Compound & Symmetry & Case & Functional & Remark & Result \\
\hline
Cr-Co compound Cr3Co & Pm-3n & +1.6% axial strain in the [001] direction & PET-OMat-S (machine-learned potential) & - & E_strained − E_unstrained 3.018 meV/atom; axial stress under uniaxial loading (tensile positive) 5.325 GPa \\
Y6WO12 (yttrium tungsten oxide) & R-3 & under 4 GPa pressure & DD-RSH-CAM & - & strong optical absorption onset E_onset at 10 μm⁻¹ 6.004 eV; reflectance at 589 nm 10.56 %; real refractive index (589 nm) 1.963; extinction coefficient at 589 nm 0.000; real refractive index (193 nm) 2.633; extinction coefficient at 193 nm 0.695 \\
Ni-Cu-In-Bi compound Ni2Cu2In5Bi & P3m1 & keeping the Ni2Ag2In5Bi lattice & HSE12s+SOC & - & density of states within about 0.2 eV of the Fermi energy 0.373 states/eV per atom \\
MgZn4Se4Te & R3m & on the lattice of CdZn4Se4Te & PBEsol & doubtful: the gap is so narrow that the bands may be inverted & average electron effective mass 0.09 m_0 \\
La2MnFe3As4 & P-4m2 & - & SOGGA & not the ground state & calculated band gap Eg 0.0 eV \\
NbMoW2Ru4Co8 & I4mm & - & r2SCAN & - & formation energy 0.1 eV atom⁻¹ \\
Kr & Fm-3m & +2% biaxial strain in the (111) plane & r²SCAN+D3(BJ) & doubtful & directional harmonic mean hole mass ⟨1/mh*⟩⁻¹ 2.145 m_0 \\
Ba2AlGeP & P21/m & - & PET-OMat-S (machine-learned potential) & - & formation energy -0.7 eV atom⁻¹ \\